ωB97M-V/SMD//B3LYP-D4 with no outer waters gives [Pt(OH)6]2- (solvent: water) (octahedral, singlet) a partial charge on Pt from IAO population analysis of 1.72 e, an average IAO charge per hydroxide ligand of -0.62 e and a most positive IAO partial charge among the hydrogen atoms of 0.368 e. ωB97M-V/SMD//B3LYP-D4 with no outer waters predicts that aqueous [Pt(OH)2(H2O)2] (square planar, singlet) has a partial charge on Pt from IAO population analysis of 0.84 e, a mean IAO fragment charge per aquo ligand of 0.18 e, an average IAO charge per hydroxide ligand of -0.60 e and a most positive IAO partial charge among the hydrogen atoms of 0.446 e. ωB97M-V/SMD//B3LYP-D4 with no outer waters predicts that aqueous [Pt(C3H4N2)(OH)(H2O)2]⁺ (square planar, singlet, ligand bound by 1 ring N, protonated at ring N; ligand, in any protonation state: pyrazole) has a partial charge on Pt from IAO population analysis of 0.86 e, an intrinsic atomic orbital charge on the pyrazole ligand of 0.29 e, a mean IAO fragment charge per aquo ligand of 0.20 e, an intrinsic atomic orbital (IAO) charge of the hydroxo ligand of -0.55 e and a most positive IAO partial charge among the hydrogen atoms of 0.451 e.